Simulation summary

Formula & Space group & Functional & Remark & Energy of mixing from AuAg4Sn and AuPd4Sn in the Amm2 structure [meV/atom] \\
\hline
Au2Ag3Pd5Sn2 & Cm & MS-PBEl & doubtful: it includes the strain energy of another functional's geometry & -9.631 \\
Au2AgPd7Sn2 & Cm & HSE06 & doubtful & -21.25 \\